ZnInGaO4 (R3m), Nb on In's site, ordered model, charge +2 by HSE06 (remark: its small supercell probably lowers the symmetry) => d(Nb–O) to the closest O atom 1.96 Å, Nb–O stretching force constant for the nearest O atom 8.2 eV/Å², 2nd to 3rd shortest Nb–O interatomic distance 1.97 Å, k_stretch(Nb–O) for the 2nd–3rd closest O atoms to Nb 7.7 eV/Å², 4th to 5th shortest Nb–O interatomic distance 2.05 Å, bond-stretching force constant k between Nb and its 4th through 5th closest O atoms 2.7 eV/Å²